Task: estimate the r²SCAN result for the (010) surface plane of Y$_{5}$HfP$_{6}$ (yttrium hafnium phosphide) in C2/m, no. 12 (t$_{film}$ = 17.6 Å).
Answer: surface energy 1.54 J/m2